DFT results

crystal & system & theory & remark & result \\
\hline
adsorbate-free Ru(0001) & Mo atom (in Cl2MoO; bonded to O and 2 Cl, and to 2 Ru of the surface) of the adsorbed product of the step MoO2Cl2 → MoOCl2* + O*, at a coverage of 0.99/nm² & r2SCAN on r2SCAN+rVV10 geometries & the product may have lower forms & Bader effective charge of molybdenum in the ground state 1.59 e; Mo Bader charge (core-hole state, incl. hole charge) 1.16 e; extra electrons in the adsorbate's Bader volumes with the core hole relative to the ground state (overestimate of charge transfer) 1.24 \\
polar orthorhombic ZrO2 (space group 29) with a cation-site Ti fraction of 6.25% & lattice-matched to the polar phase's (111) plane under -3% biaxial strain, own minimum-energy orientation, cation disorder from a single Zr30Ti2O64 SQS & DFT (LDA) & not checked against measurements & relative energy (polar Pca2_1 film = 0) -0.8 meV per formula unit \\